First-principles data

Within DFT-PBEsol, GaAlB2N4 in P3m1 is found to have an electron effective mass m* of 0.48 mₑ.

MgCdGe2O4 in Pm (cell parameters taken from MgCdSn2O4) was studied in DFT-PBE, where its electron effective mass m* equals 0.37 mₑ.

ZrWO5 in I4mm was studied in SCAN, where its electron effective mass m* equals 0.46 mₑ.

Within DFT-PBEsol, rutile-type zirconia (remark: doubtful) is found to have an electron effective mass m* of 0.78 mₑ.

ScIn3N4 in Cm was studied in DFT-PBEsol, where its electron effective mass m* equals 0.12 mₑ.

Within GFN1-xTB (tight binding), AlB3P4 in P-43m (uniaxial [111] strain of +4.5%) (remark: doubtful: the gap is so narrow that the bands may be inverted) is found to have an electron effective mass m* of 0.07 mₑ.

Within DFT-PBE, SrAg4CaO4 in C2 is found to have an electron effective mass m* of 0.95 mₑ.

Within DFT-PBEsol, ScPb2NbO6 in Pmm2 (-3% biaxial strain parallel to (010), zero out-of-plane strain) (remark: doubtful) is found to have an electron effective mass m* of 0.76 mₑ.

Within GLLB-SC, titanium dioxide (TiO2) in P6_222 (ε_biax = -1% in the (10-10) plane) is found to have an electron effective mass m* of 1.44 mₑ. In the lab, unstrained TiO2 (anatase, I41/amd) shows an electron mass of 1 m_e (single crystal).

A sheet of Sb2SeTe2 was studied in DFT-PBE, where its electron effective mass m* equals 0.10 mₑ.

ScBiAl2O6 in R3 (uniaxial [1-100] strain of +1.6%) was studied in RPBE, where its electron effective mass m* equals 0.65 mₑ.

Within r2SCAN+D3(BJ), bismuth bromide (BiBr3) in P6_322 (ε_biax = -1.5% in the (0001) plane) (remark: doubtful: the result may have an error that comes from the set-up or the analysis) is found to have an electron effective mass m* of 0.40 mₑ.